Calculated properties

r²SCAN+rVV10 run on slab model of the antipolar orthorhombic Pbca Hf₀.₅Zr₀.₅O₂ (100) surface (free-standing, 6 cation layers), indexed on a 10.0 × 5.2 × 5.1 Å cell, Hf and Zr in alternate planes, with 4 H2O taken up on each face per 27 Å² cell (remark: not checked against measurements) finished: surface stress along the cell's 5.06 Å edge (positive if tensile) = -2.71 N/m, surface stress perpendicular to the cell's 5.06 Å edge (positive if tensile) = -2.22 N/m, magnitude of the shear surface stress along the cell's 5.06 Å edge = 0.00 N/m